{"formula": "MnFe5(PO4)6", "sg": "P1", "xc": "r2SCAN+U", "Mn 3d orbital occupancy per atom": 4.9, "occupied Mn 3d band centre relative to the VBM [eV]": -3.66, "Fe 3d orbital occupancy per atom": 5.6, "occupied Fe 3d band centre relative to the VBM [eV]": -6.65, "P 3p orbital occupancy per atom": 1.0, "occupied P 3p band centre relative to the VBM [eV]": -5.85}